Calculated properties

formula & symmetry & method & density of states at the Fermi level [per eV per atom] \\
\hline
TiMo5Si2 & P-4m2 & r²SCAN & 0.43 \\
ScRhPtAl & F-43m & r²SCAN & 0.69 \\